r²SCAN run on MoW2Ta (Immm, #71) finished: formation enthalpy = -0.12 eV atom⁻¹